We ran r²SCAN on C substituted for Si at the (101) twin boundary in TiSi2 (C54 structure) (2.49 solute atoms per square nanometre, a-axis shortest, c-axis longest) and found that its shortest C-Si distance is 1.87 Å, its shortest C-Ti distance is 2.05 Å, its Bader charge of the C solute is -2.31 e and its expansion normal to the boundary, relative to the clean one is 0.07 Å. When interstitial carbon in the asymmetric (2 -3 5)/(-1 0 -1) boundary with 104° misorientation in MnP-structured NiSi (number 133 of 147 candidate sites, most stable first, ranked by a machine-learned force field, solute areal density 0.79 nm⁻²) is calculated with r²SCAN (remark: may depend on the cell's size), the shortest C-Si distance is 1.82 Å, the Bader charge of the C solute is -2.18 e and the Voronoi volume of the C solute is 8.6 Å³.